1. c-silicon, platinum on a lattice site paired with antimony on a lattice site, net spin 0 μB at charge +1 and 1 μB at charge 0: HISS (remark: such values missed their lab check) vertical luminescence energy for conduction-band electron capture, initial defect charge +1 0.58 eV, vertical defect-to-conduction-band transition energy, initial charge 0 0.90 eV, vertical transition energy for radiative hole capture, initial charge state 0 0.52 eV, vertical photoionisation energy for hole release from charge state +1 0.84 eV
2. transition state of the gas-phase protolysis MoH2(EtCp)2 + HCOOH → MoH2(EtCp)(HCOO) + EtCpH, singlet path; EtCpH: 1-ethylcyclopentadiene: ωB97X-D3(BJ) magnitude of ν$_{imag}$ 233 cm-1, Hirshfeld charge of the first reactant fragment 0.54 e
3. α-aluminum oxide in R$\bar{3}$c, hafnium-for-aluminum substitution paired with a vacant aluminum site, charge +2, spin 2, about C1 symmetry, nucleus: O with 3 Al at 1.88 to 1.97 Å, with the most spin: PBEsol on HSE06 geometries (remark: the ground state is unsure) isotropic ¹⁷O HFCC -7.53 MHz, ¹⁷O dipolar hyperfine coupling T (A∥ = a$_{iso}$ + 2T) -23.1 MHz, nuclear quadrupole coupling constant of ¹⁷O -9.10 MHz, atomic spin population (Voronoi partitioning) 0.652 electrons
4. MoF$_5$(ads) → MoF$_4$(ads) + F(ads) on Mo(110) at a F precoverage of 10.7 nm⁻², 1.12 nm² cell: harmonic transition-state theory on rev-vdW-DF2 (remark: this method missed its lab check on clean surfaces' barriers; the layer has a lower arrangement that the search missed; the layer rearranges into a higher form than its reference, and a lower one may exist; may be too fast, as any rise to the separated fragments isn't counted) common logarithm of the reaction probability per surface collision from the gas phase at 300 °C, layer blocking not included 0.0
5. bare rutile SnO2(110), ordered monolayer of the alcohol C10H5F17O (R-OH → RO* + H*, R = 1H,1H,2H,2H-perfluorodecyl, H* on a surface anion): rev-vdW-DF2 (remark: not checked against measurements; sensitive to the slab's thickness; a small difference, which magnifies errors) energy change per molecule added on taking the packing density from 1.86 to 2.33 per nm² (negative if energy is released) -1.9 eV, energy change per molecule added on taking the packing density from 2.33 to 3.11 per nm² (negative if energy is released) -2.0 eV
6. cubic cobalt (Co) in Fm$\bar{3}$m, in tension along [110], other stresses relaxed: RPBE (remark: not checked against measurements; in PBEsol an instability sets in before the peak) engineering tensile strain at peak stress 6.8 %
7. wurtzite aluminum nitride in P6$_3$mc, gallium-for-aluminum substitution paired with a titanium-for-aluminum substitution, charge 0, spin 1/2, about C1 symmetry, nucleus: Al with 4 N at 1.88 to 1.90 Å, 3.03 Å from the atom with the most spin: HSE06 e²qQ/h of ²⁷Al -1.51 MHz, electric field gradient asymmetry parameter 0.27, atomic spin population (Voronoi partitioning) 0.005 electrons, s-projected spin magnetization within the atom's PAW sphere 0.002 electrons, PAW-sphere p spin population of the atom 0.001 electrons, d-orbital spin population in the atom's PAW sphere 0.001 electrons
8. ferroelectric orthorhombic zirconium dioxide, magnesium-for-zirconium substitution: DD-RSH-CAM (remark: this charge state isn't settled) Mg–O nearest-neighbour bond length for charge +1 1.99 Å, Mg off-site displacement, q = +1 0.31 Å
9. gas-phase ligand exchange Rh(EtCp)(chd) + AlH3 → RhH(chd) + AlH2(EtCp), chd: 1,3-cyclohexadiene: PW6B95-D3(BJ)//ωB97X-D3(BJ) (remark: not checked against measurements) enthalpy of reaction at 298 K 143.1 kJ/mol
10. hydroxylated monoclinic HfO2(-111), with 2.3 terminal OH and 2.3 bridging OH per nm², then modified (OH replaced by F: 4.6 per nm²), recoil ejection of HfF from the surface, kick along the outward normal to the group HfF as a whole with ligands that it shared with its neighbours, which has 5 Hf-O, 1 Hf-F and 1 F-Hf bonds to the surface and whose Hf lies 1.19 Å below the highest atom, 1.31 nm² cell at 0 K: HSE06 on r2SCAN geometries (remark: not checked against measurements) energy to remove a neutral HfF fragment to infinity without any relaxation 22.19 eV
11. zinc-blende gallium phosphide, silicon-for-phosphorus substitution, net spin 1 μB at charge 0 and 0 μB at charge -1: HISS + one-dimensional multiphonon theory with HSE06 coupling (remark: from an extrapolated curve; near or past the s-wave limit, so it only shows fast capture; such values missed their lab check badly, and real capture can be far faster) σ$_p$ (direct multiphonon, 300 K, q = -1) 9.7e-13 cm²
12. the aqueous cleavage of the Si-O bond of Si(OH)3-OAs(OH)2 (a cluster model of arsenic-doped oxide) by HF2⁻ with NH4⁺, 3 further explicit waters, etchant at 1 mol/L, its parts already together, associative path: LC-ωPBE-D3(BJ)/SMD//B3LYP-D4 (remark: this method missed its lab check) G(reactant complex) − G(separated reactants) at 25 °C 16.6 kJ/mol, Gibbs free energy of the first transition state (Si-F bond formation) relative to the separated reactants at 25 °C 45.5 kJ/mol, Gibbs energy change from the separated reactants to the first intermediate (adduct) at 25 °C 28.8 kJ/mol, free energy of the hydrogen-transfer transition state TS2 with respect to the isolated reactants at 25 °C 37.5 kJ/mol, Gibbs free energy change from the separated reactants to the second intermediate, an adduct, at 25 °C 38.4 kJ/mol, ΔG of the product complex vs. separated reactants (25 °C) 2.0 kJ/mol
13. reaction Rh(cod)(Cp)* → Rh(cyclo[CCHCHCHCH])(cod)* + H* on Rh(111) precovered with 7.6 O per nm², 1.57 nm² cell, cod: 1,5-cyclooctadiene: rev-vdW-DF2 (remark: this method missed its lab check on clean surfaces' barriers; the layer has a lower arrangement that the search missed; the layer rearranges into a higher form than its reference, and a lower one may exist; the search may have missed a lower arrangement of the layer) TS energy shift, covered minus clean surface, gas-referenced 0.24 eV
14. W in Im-3m, kink in the step along [-111] on the (211) surface, unreconstructed, from the vicinal (15 5 8) surface with kinks 8.2 Å apart and terraces 10.7 Å wide, mean over the W atoms with 12 neighbours within 3.28 Å: PBEsol displacement u$_⊥$ from the bulk lattice site (normal to the vicinal plane, positive outwards) 0.04 Å, average relative bond-length change Δd/d$_{bulk}$ -0.5 %, ε$_d$ − E$_F$ (occupied states only) -2.68 eV
15. amorphous Al$_2$O$_3$ film on amorphous InGaZnO$_4$, O atom (bonded to 3 Al at 1.73 to 1.93 Å; 2.2 Å from the defect's centre; 2.3 Å into the amorphous Al2O3 from the interface) at an O vacancy (charge +2; 0.4 Å into the amorphous Al2O3 from the interface) in a stack: PBEsol ΔSCF on HSE06 geometries (remark: atoms' shifts narrowly missed their lab check; one small model of the interface; includes a wider rearrangement of the stack; an unsure alignment; atoms move off their sites) O 1s chemical shift from the average binding energy in the bulk-like region of the amorphous Al$_2$O$_3$ in the absence of the defect 0.59 eV, initial-state (IS) core-level shift ΔE$_{IS}$ of O 1s, with the mean binding energy inside the defect-free amorphous Al$_2$O$_3$ taken as zero 0.67 eV, screening contribution to the O 1s binding-energy shift with respect to the average inside the a-Al$_2$O$_3$ without the defect -0.08 eV
16. Hf$_{0.5}$Zr$_{0.5}$O$_2$:(Sr,Ta) in the polar Pca2₁ phase, on 3.12% and 6.25% of cation sites respectively, stress-free, one quasi-random Zr15Hf14Ta2SrO64 cell, uniform polarization reversal through the tetragonal structure: r²SCAN (remark: the same calculation in r2SCAN+rVV10 missed its lab check; real films switch at far lower fields) intrinsic coercive field from the maximum slope of the switching path, forward 11.5 MV/cm, intrinsic coercive field from the maximum slope of the switching path, backward 12.0 MV/cm
17. an Al vacancy near the interface of pseudomorphic Al0.25Ga0.75N on GaN(0001), 3.5 Å into the Al0.25Ga0.75N from interface 2, the N face, (000-1), of GaN against Al0.25Ga0.75N, at a site bonded to 4 N: HISS (remark: one site in one model; the defect moves or rebonds away from this site; the same calculation in HSE06 missed its lab check) (+4/+3) charge transition level above the VBM of GaN 0.44 eV, (+3/0) charge transition level above the VBM of GaN 1.07 eV
18. interstitial F in the subsurface of Al-terminated NiAl(100), the most weakly bound atom of an adsorbed layer of 4.5 F atoms/nm² (3 per cell), with the others left on the surface, most stable site up to 2.15 Å deep: RPBE on rescaled rev-vdW-DF2 geometries (remark: the same calculation in rev-vdW-DF2 missed its lab check on pure metals; metastable, as a structure with another adatom moved lies lower; reference state: metastable, as a structure with another adatom moved lies lower) energy referenced to fluorine adsorbed on the surface 3.86 eV
19. H$_2$O$_2$* → 2 OH* on Cp-precovered Ir(111) (1.9 Cp/nm²), 1.61 nm² cell: rev-vdW-DF2 (remark: not checked against measurements; the layer has a lower arrangement that the search missed) ΔE$_r$ (each adsorbed species calculated separately) -2.55 eV
20. SiO$_2$(101) (α-cristobalite, 4.9 single silanols/nm²), reaction O-H* + Si2Cl6 + NH3 → O-Si(SiCl3)Cl2* + NH3·HCl (first ligand exchange; SiCl3 = trichlorosilyl), 1.63 nm² cell: r2SCAN+rVV10 computed pre-reaction bandgap of the thin slab with surface states included 6.71 eV
21. gaseous Ni(NH3), name: amminenickel: G0W0@ωB97X-D3(BJ)//ωB97X-D3(BJ) (remark: not checked against measurements; a ground state's spin is unsure; spin-contaminated) electron binding energy of occupied level 1, numbered downward from the highest with degenerate levels taken together 5.5 eV, electron binding energy of occupied level 2, numbered downward from the highest with degenerate levels taken together 6.4 eV, electron binding energy of occupied level 3, numbered downward from the highest with degenerate levels taken together 7.2 eV, electron binding energy of occupied level 4, numbered downward from the highest with degenerate levels taken together 7.3 eV, electron binding energy of occupied level 5, numbered downward from the highest with degenerate levels taken together 7.8 eV, electron binding energy of occupied level 6, numbered downward from the highest with degenerate levels taken together 8.2 eV
22. amorphous InGaZnO$_4$ with a low mass density of 5.53 g cm⁻³, O atom (bonded to 1 In, 2 Ga and 1 Zn; 3.95 Å from the defect) at interstitial H (charge +1; as a hydroxyl; nearest metals Zn at 2.4 Å, Ga at 2.7 Å, Zn at 2.8 Å, Ga at 2.8 Å and Zn at 2.9 Å): LAK on r2SCAN geometries (remark: such values missed their lab check; a learned potential made the glass; the sign means little, as η is near 1) ¹⁷O quadrupole coupling C_Q (eQV_zz/h) 1.71 MHz
23. V_O with 2 added H near the a-ZrO$_2$/a-Al$_2$O$_3$ interface, 0.1 Å into the amorphous Al2O3 from interface 1: r²SCAN (remark: one site in one model; the defect moves or rebonds away from this site; a lower structure may be missing; a nearby site is lower; a lower state of another sort isn't counted; not checked against measurements) energy released on binding 2 free H atoms at constant charge +2 3.21 eV
24. zinc-blende gallium arsenide, magnesium-for-gallium substitution paired with a silicon-for-gallium substitution, charge 0, Cs symmetry, local vibrational mode: the 2nd highest of 6: r²SCAN fractional contribution of the defect's silicon atom to the kinetic energy of the mode 0.81, modal KE fraction (As neighbour, 2.38 Å from defect Si) 0.08, kinetic energy distribution (KED) fraction for the more strongly contributing of 2 As atoms located 2.41 Å from the defect Si 0.04, mode kinetic energy fraction on As at 2.41 Å from the defect Si atom (lower value of 2 such neighbors) 0.03, angle between ⟨100⟩ and the displacement of the defect Si atom 18 deg
25. (110)-oriented InAs with a clean surface, etch step (*As)2(*AsH)InBr → the surface without it + InBr(g) (InBr leaving; once the site has reacted with 1 HBr), 1.57 nm² cell: r2SCAN+rVV10 (remark: not checked against measurements) reaction energy including product desorption 2.71 eV
26. C-type dysprosia, chromium-for-dysprosium substitution, on the 8a site with 6 O neighbours at a mean 2.28 Å: DD-RSH-CAM Cr–O nearest-neighbour bond length for charge +3 1.72 Å, Cr off-site displacement, q = +3 0.31 Å, Cr–O nearest-neighbour bond length for charge +2 1.84 Å, Cr off-site displacement, q = +2 0.17 Å, Cr–O nearest-neighbour bond length for charge +1 1.92 Å, Cr off-site displacement, q = +1 0.00 Å
27. beta-silicon nitride in P6$_3$/m, technetium-for-silicon substitution, charge +1, spin 1, about Cs symmetry, nucleus: Tc with 4 N at 1.83 to 1.92 Å, part of the defect and with the most spin: DD-PBE0 on HSE06 geometries (remark: not checked against measurements) ⁹⁹Tc quadrupole coupling χ = eQV_zz/h 19.6 MHz
28. reaction Zr(CH3)2Cp2* → Zr(CH3)2(Cp)* + (Cp)* on Al-terminated D023-ZrAl3(110): harmonic transition-state theory on RPBE//rev-vdW-DF2 (remark: the barrier may be far too high, as the path may not begin at the reactant's lowest pose; the saddle is mainly another motion than the bond's breaking) base-10 logarithm of the per-site reverse rate constant in s⁻¹ at 300 °C and unit coverages -5.3, log10 of the reactive sticking probability at 300 °C -22.5
29. wurtzite GaN in P63mc, F on N's site next to interstitial H, net spin 0 μB at charge +3 and 1 μB at charge +2: DD-r2SCAN (remark: one charge is never the lowest (negative U); the pair isn't bound at some charges) (3+/2+) level relative to the valence band maximum 2.78 eV, (3+/2+) level's depth below the conduction band minimum 0.91 eV
30. Ge(100)-(2×1), with one OH and one H on each dimer, and every OH on the same side of the row, etch step (*Ge)2(*GeH)Ge(OH) + HBr(g) → (*Ge)2GeBr(OH) + *GeH2 (HBr breaking the Ge-Ge dimer bond), at the Ge that starts bonded to O at 1.80, Ge at 2.44, Ge at 2.45 and Ge at 2.51 Å, whose 2.51 Å bond breaks, 1.28 nm² cell: r2SCAN+rVV10 change in zero-point energy from the separated reactants to the transition state -0.01 eV, zero-point energy correction to the reaction energy relative to the separated reactants 0.06 eV
31. amorphous indium gallium zinc oxide with an atomic ratio of In:Ga:Zn = 3:2:1, O atom (neighbours Ga at 1.92 Å (which has 5 O), In at 2.06 Å (5 O), In at 2.12 Å (5 O); 2.67 Å from the defect) at interstitial H (charge -1; as H on metal; nearest metals Zn at 1.7 Å, In at 1.8 Å, In at 2.6 Å, In at 3.3 Å and Ga at 3.7 Å): r2SCAN ΔSCF (remark: not checked against measurements; a learned potential made the glass; usually not the lowest form at this charge; without the cell's charged background, about 0.2 eV higher per unit of positive charge) E$_B$(O 1s) − ⟨E$_B$(O 1s, defect-free film)⟩ -0.54 eV
32. near-interface oxygen vacancy in a-Y$_2$O$_3$/a-SiO$_2$, 5.6 Å into the amorphous SiO2 from interface 1, at a site bonded to 2 Si: HSE06 (remark: one site in one model; includes a wider rearrangement of the stack; an unsure charge correction; this method missed its lab check; includes rebonding) ΔQ = (Σ m$_i$ ΔR_i²)^½ between charge states +2 and 0 19.9 amu^½ Å